Compound & Space group & System & Theory & Remark & Result \\
\hline
orthorhombic TeOH$_{2}$ & Pca2$_{1}$ & - & PBEsol & doubtful: it includes the strain energy of another functional's geometry & ΔE$_{f}$ -0.04 eV/atom \\
trigonal InAl$_{3}$P$_{3}$Sb & P3m1 & in the InGa$_{3}$P$_{3}$Sb lattice & PBEsol & without LO-TO splitting & highest Γ-point phonon frequency 446 1/cm \\
Mg2AgSb & Fm-3m & - & PBEsol & - & ΔE$_{f}$ -0.15 eV/atom \\
orthorhombic silver dicyanamide & Cmcm & - & HSE06+D3 & - & calculated density 3.120 g/cc; mean nearest-neighbour (NN) spacing 1.329 Å; unit-cell edge length a 3.608 Å; cell length b 6.342 Å; cell length c 16.18 Å; ⟨d⟩ from the Ag site to its 2 NNs 2.037 Å \\
B2 NiAl & Pm-3m & +2.25% shear strain between [001] and [110] & optB88-vdW & - & lowest q = 0 optical phonon frequency ν$_{opt}$ (minus sign if imaginary) 264.9 1/cm \\
Ga4Sn2TeS & I-4 & - & LDA & doubtful: it includes the strain energy of another functional's geometry & enthalpy of mixing ΔH$_{mix}$ from the I-42d end members Ga$_{2}$SnTe and Ga$_{2}$SnS 10.80 meV per atom \\
hexagonal VWSe$_{2}$Te$_{2}$ & P-6m2 & - & r2SCAN+rVV10 & doubtful: so small a gap may close between the k-points & theoretical bandgap energy 0.10 eV \\
CuAgGa2Br8 & C2 & at 6 GPa & r2SCAN & - & relative change in volume ΔV/V$_{0}$ -22.77 % \\
monoclinic K$_{4}$H$_{2}$ClBr & P2/m & at p = 6 GPa & r2SCAN & - & unit-cell edge length a 6.896 Å; cell length b 3.985 Å; cell length c 6.872 Å; calculated density 2.555 g/cc; mean nearest-neighbour (NN) spacing 2.722 Å; minimum first-shell distance around K 2.622 Å \\
cubic MgNbZnNi & F-43m & - & HSEsol & - & DOS within ~0.2 eV of E$_{F}$ 0.495 states/eV per atom; average Fermi velocity 4.262 10⁵ m/s \\
orthorhombic GaAl$_{7}$N$_{8}$ & Cmmm & -1% biaxial strain parallel to (001) & PET-OMat-S (machine-learned potential) & - & lattice thermal conductivity at 300 K, averaged over x, y and z 29.37 W/(m·K); mean phonon thermal conductivity κ$_{ph}$ at 300 K, excluding phonon-isotope scattering 29.50 W/(m·K) \\
rhombohedral Co$_{4}$Sb$_{4}$TeSe$_{3}$ & R3 & - & PET-OMat-S (machine-learned potential) & - & cell volume per atom 18.9 Å3/atom \\